The Hf_Al defect in 2H-AlN (charge +1, atom: N with 3 Al at 1.91 Å and 1 Hf at 2.05 Å, 2.0 Å from the defect) was studied in HSE06 ΔSCF on r2SCAN geometries (remark: such values missed their lab check), where its N 1s XPS chemical shift relative to the defect-free host equals 0.78 eV. the gas-phase dissociative electron attachment e⁻ + Sb(SiMe3)2 → Sb(SiMe3)⁻ + SiMe3 was studied in CCSD(T)//ωB97X-D3(BJ) (remark: not checked against measurements), where its thermodynamic energy threshold E_thr at 0 K equals 0.96 eV. Within optB88-vdW//rev-vdW-DF2, the surface reaction CH3CH2CH* → CH3CH2C* + H* on the Si-terminated PtSi(011) surface (axes b < a < c) (remark: not checked against measurements; the surface itself rearranges) is found to have a reaction energy relative to isolated adsorbed species, without coadsorbate interactions of 0.30 eV. Within harmonic transition-state theory on optB88-vdW//rev-vdW-DF2, the reaction C2* → 2 C* on N-terminated ε-TaN(10-11) (remark: the same calculation in rev-vdW-DF2 missed its lab check on barriers; a much lower path may exist) is found to have a lg(k_fwd/s⁻¹) at 200 °C of -22.2, a lg(k_fwd/s⁻¹) at 300 °C of -16.0, a lg(k_fwd/s⁻¹) at 400 °C of -11.7 and a log10(k_rev/s⁻¹) at 300 °C, per site at unit coverages of -7.4. Within optB88-vdW//r2SCAN+rVV10, the reaction HfCp(NMe2)3 → C11H22HfN3* + H* (by C-H scission; HfCp(NMe2)3 = (cyclopentadienyl)tris(dimethylamido)hafnium) at a full inhibitor layer of trichloro(propyl)silane (bound by Si(nPr)Cl3 → SiC3H7* + 3 Cl*; 1.3 per nm²), less one molecule per cell, on clean W(110) (1.48 nm² surface unit cell) (remark: not checked against measurements; the inhibitors move aside, over an unknown barrier) is found to have a reaction energy from the separated reactants to the adsorbed products of -3.51 eV. The Vac_Ti defect in SiTi (space group Pnma) was studied in r²SCAN (remark: not checked against measurements), where its migration volume along a equals 8.6 Å³, its harmonic transition state theory (hTST) attempt frequency for jumps along a equals 18 THz and its magnitude of the unstable-mode frequency at the saddle point along the a direction equals 4.2 THz. HfNBr* → HfN* + Br* on the Hf/N-terminated HfN(100) surface was studied in rev-vdW-DF2 (remark: the program warned about an electronic state), where its Hf-Br separation at the saddle point for the dissociating bond equals 4.14 Å, its magnitude of the TS imaginary frequency with the slab atoms held fixed equals 16 cm^-1, its q_ads(TS), net Bader charge equals -1.06 e and its ZPE correction to the forward barrier equals -0.01 eV. an IrAl(001)/KNbO3(001)/IrAl(001) capacitor (P4mm film, Ir-terminated electrodes) under short-circuit boundary conditions (single-domain NbO2-terminated slab, 17 cation layers thick, CsCl-type IrAl constrained to the slab's in-plane lattice, abrupt contacts) was studied in r2SCAN+rVV10 (remark: not checked against measurements; the electrode is strained by up to 6.1%; sensitive to the k-mesh; carriers spilled into the film in r2SCAN+rVV10, so barriers and fields reflect a pinned band edge, not the interface), where its out-of-plane electric field in the film (negative when opposite to the polarization) equals -2.0 MV/cm. An O atom (bonded to 1 Ga and 2 Zn; 2.86 Å from the defect) at an O vacancy holding one H (charge +1; as H on metal; the missing O was bonded to 1 In and 3 Zn; nearest metals Zn at 1.8 Å, In at 2.1 Å, Zn at 2.3 Å, Zn at 2.5 Å and Zn at 3.6 Å) in amorphous In-Ga-Zn oxide (In:Ga:Zn = 1:1:2) was studied in r²SCAN (remark: not checked against measurements; a learned potential made the glass; without the cell's charged background, about 0.2 eV higher per unit of positive charge; with the core hole its sign may differ), where its O 1s XPS binding energy shift (initial-state approximation) referenced to the mean of all O sites in the defect-free film equals -0.08 eV and its ΔEB(O 1s, initial state) with respect to the same site in the defect-free cell equals 0.27 eV. The recoil ejection of SiCl from the surface of H-capped Si(111) (one H per first-layer Si) functionalized with 2.6 Cl per nm² by displacement of H (whole SiCl group kicked along the outward surface normal, 3 Si–Si bonds to the surface, group's Si atom 2.08 Å below the topmost atom, 1.15 nm² cell, 0 K) was studied in r2SCAN molecular dynamics (remark: this method missed its lab check on differences between elements' cohesive energies; the threshold for a recoil of one of its atoms alone could be quite different), where its recoil ejection threshold equals 9.15 eV and its threshold recoil energy as a multiple of the removal energy without relaxation equals 1.46. Within HSE06 on r2SCAN geometries, an O atom (bonded to 2 In and 2 Zn; 3.89 Å from the defect) at interstitial H (charge -1; as H on metal; nearest metals Ga at 1.8 Å, In at 1.8 Å, Zn at 2.9 Å, In at 3.0 Å and In at 3.3 Å) in amorphous phase of In-Ga-Zn-O with 3:1:2 cation stoichiometry (remark: such values missed their lab check; a learned potential made the glass; usually not the lowest form at this charge) is found to have a ¹⁷O quadrupole coupling C_Q (eQV_zz/h) of 2.27 MHz. The reaction O-Zr(NMe2)3* → O-Zr(NMe2)(NMeCH2)* + HNMe2 (hydrogen transfer between ligands; following O-H* + Zr(NMe2)4 → O-Zr(NMe2)3* + HNMe2; the grafted Zr is bonded to one O and one OH of the surface) on α-cristobalite SiO2(101) with 4.9 single silanols per nm² (1.63 nm² cell) was studied in r2SCAN+rVV10 (remark: other bonds change too), where its ΔZPE of reaction (to separated products) equals 0.02 eV.